Within r2SCAN meta-GGA, SrAuAs (P-6m2) (+2.4% (0001) biaxial strain, out-of-plane dimension fixed) is found to have a mean distance to the nearest neighbour of 2.894 Å, a shortest distance from Sr to its first shell of neighbours of 3.380 Å and a longest distance from Sr to its first shell of neighbours of 3.447 Å.

Within TPSS, cubic perovskite BaFeO3 (under uniaxial strain of -1.2% in the [001] direction) is found to have a density of states within about 0.2 eV of the Fermi level of 0.231 states/eV per atom, a spin polarisation near the Fermi level of -16.65 % and a largest spin moment on one atom of 2.924 μB.

1T-TaS2 (P-3m1) (under uniaxial strain of -2.25% in the [11-20] direction) was studied in HSE06+D3(BJ), where its density of states within about 0.2 eV of the Fermi level equals 0.383 states/eV per atom and its mean Fermi velocity equals 6.868 10⁵ m/s.

Within HSE06 hybrid DFT, Mg2SiS4 (P-3m1) is found to have a mean electron effective mass of 0.32 electron masses.

Within HSE06+D3(BJ), C4H20B4F2N2O6 (P-1) (external pressure of 3 GPa) is found to have a theoretical band gap of 5.2 eV.

Mn3Fe2Ni2 (R3m) was studied in HISS, where its density of states within about 0.2 eV of the Fermi level equals 0.563 states/eV per atom.

In3P2As (Immm) was studied in DFT (PBEsol), where its formation energy equals 0.0 eV per atom.

Sr2CaGa2As4 (C2/m) (-2.4% biaxial strain in the (001) plane) was studied in MACE-MPA-0 (machine-learned potential), where its energy relative to the unstrained cell equals 8.251 meV/atom and its mean in-plane stress, positive in tension equals -2.229 GPa.